Simulation summary

According to SevenNet-l3i5 (machine-learned potential), the Pt-Au compound PtAu [No. 166] has a ΔEf of 0.03 eV atom⁻¹.
At the rev-vdW-DF2 level, zirconium platinum sulfide (Zr2PtS6) [No. 164] shows a directional harmonic mean hole mass ⟨1/mh*⟩⁻¹ of 0.932 m_0.